Q: What does HSE06 give for W on Hf's site next to interstitial O in monoclinic HfO2 (P21/c) (charge +1, spin 1/2, about C1 symmetry, nucleus: O with 2 O at 2.03 to 2.25 Å and 3 Hf at 2.11 to 2.36 Å, part of the defect and with the most spin) (remark: this charge is never the stable one)?
A: The ¹⁷O isotropic hyperfine coupling constant is -59.3 MHz, the ¹⁷O anisotropic hfi parameter (A∥ − a)/2 is -94.9 MHz, the quadrupolar coupling constant χ of oxygen-17 is -8.39 MHz, the asymmetry parameter η is 0.23, the Voronoi atomic spin population ρ is 0.582 electrons and the s-orbital spin population in the atom's PAW sphere is 0.011 electrons.

Task: estimate the HSE06 result for an Os substitutional on Al in corundum (aluminum(III) oxide) (charge +3, spin 1, about C1 symmetry, nucleus: O with 1 Os at 1.90 Å and 3 Al at 1.91 to 2.10 Å, 1.9 Å from the atom with the most spin).
Answer: ¹⁷O isotropic hyperfine coupling constant -7.19 MHz, ¹⁷O anisotropic hfi parameter (A∥ − a)/2 8.30 MHz, quadrupolar coupling constant χ of oxygen-17 -3.80 MHz, asymmetry parameter η 0.43, Voronoi atomic spin population ρ 0.189 electrons and s-orbital spin population in the atom's PAW sphere 0.003 electrons

Q: What does r2SCAN on HSE06 geometries give for the complex formed by an Al substitutional on Hf and a N substitutional on O in ordered Hf0.5Zr0.5O2 (Pc) (polar orthorhombic phase, Hf and Zr in alternate (001) planes, charge -1, spin 1/2, on the O site with 2 Hf and 1 Zr at a mean 2.11 Å, about C1 symmetry, nucleus: O with 2 Hf at 2.02 to 2.16 Å and 1 Zr at 2.16 Å, 2.69 Å from the atom with the most spin) (remark: this charge is never the stable one; in a test radical the isotropic part was over 25% off the all-electron value)?
A: The ¹⁷O isotropic hyperfine coupling constant is -17.8 MHz and the ¹⁷O anisotropic hfi parameter (A∥ − a)/2 is -8.09 MHz.

Task: estimate the HSE06 result for Nb on Zr's site next to Si on Zr's site in monoclinic ZrO2 (P21/c) (charge 0, spin 1/2, about C1 symmetry, nucleus: O with 1 Si at 1.68 Å, 2 Zr at 2.36 to 2.82 Å and 1 Nb at 2.51 Å, 2.51 Å from the atom with the most spin).
Answer: ¹⁷O isotropic hyperfine coupling constant -2.80 MHz, ¹⁷O anisotropic hfi parameter (A∥ − a)/2 -1.49 MHz, quadrupolar coupling constant χ of oxygen-17 -5.26 MHz, asymmetry parameter η 0.11, Voronoi atomic spin population ρ 0.014 electrons and l = 1 component of the spin population in the atom's PAW sphere 0.001 electrons

Task: estimate the r2SCAN on HSE06 geometries result for Sc on Mg's site next to a vacancy of Mg in MgO (Fm-3m) (charge +2, spin 3/2, about C2v symmetry, nucleus: O with 5 Mg at 2.09 to 2.20 Å, 2.97 Å from the atom with the most spin, mean of 2 alike) (remark: in a test radical the isotropic part was over 25% off the all-electron value).
Answer: ¹⁷O isotropic hyperfine coupling constant -21.4 MHz and ¹⁷O anisotropic hfi parameter (A∥ − a)/2 -21.8 MHz

Q: What does r2SCAN on HSE06 geometries give for the complex formed by a Ga substitutional on Si and interstitial Na in alpha-quartz silicon(IV) oxide (P3_221) (charge +1, spin 1/2, about C1 symmetry, nucleus: O with 2 Si at 1.59 to 1.62 Å, 2.61 Å from the atom with the most spin) (remark: HSE06, which gave the structure, may spread the hole too far; in a test radical the isotropic part was over 25% off the all-electron value)?
A: The ¹⁷O isotropic hyperfine coupling constant is -2.37 MHz and the ¹⁷O anisotropic hfi parameter (A∥ − a)/2 is -6.36 MHz.